{"compound": "LaTaO4", "space_group": "Cmc21", "system": "-1.5% (001) biaxial strain", "method": "DFT-PBE", "longest O bond length in the first coordination shell [angstrom]": 2.134, "(001) out-of-plane strain [%]": 1.482}
{"compound": "monoclinic WO3", "space_group": "P21/c", "system": "+1% biaxial strain in the (001) plane", "method": "DFT-PBEsol", "longest O bond length in the first coordination shell [angstrom]": 2.059, "(001) out-of-plane strain [%]": -0.669}
{"compound": "CuGaW2O8", "space_group": "P2", "system": "-3% (001) biaxial strain", "method": "DFT-PBE", "longest O bond length in the first coordination shell [angstrom]": 2.140, "(001) out-of-plane strain [%]": 2.533}
{"compound": "Si2GeO6", "space_group": "C222", "system": "under an applied pressure of 7.5 GPa", "method": "DFT-PBEsol", "remark": "doubtful", "longest O bond length in the first coordination shell [angstrom]": 1.713}
{"compound": "KCrO2", "space_group": "C2/m", "system": "+1% biaxial strain in the (100) plane", "method": "DFT-PBEsol", "longest O bond length in the first coordination shell [angstrom]": 2.029, "(100) out-of-plane strain [%]": -0.867}
{"compound": "HfVO4", "space_group": "Pc", "system": "-3% (001) biaxial strain", "method": "DFT-r2SCAN", "longest O bond length in the first coordination shell [angstrom]": 2.238, "(001) out-of-plane strain [%]": 2.831}
{"compound": "BaSrZr2O6", "space_group": "Cmcm", "system": "+1.6% biaxial strain in the (001) plane", "method": "DFT-r2SCAN", "longest O bond length in the first coordination shell [angstrom]": 2.137, "(001) out-of-plane strain [%]": -0.983}
{"compound": "TiIr3O8", "space_group": "C2/m", "system": "+3.6% uniaxial strain along [010]", "method": "DFT-PBEsol", "longest O bond length in the first coordination shell [angstrom]": 2.023, "average lateral strain [%]": -1.331}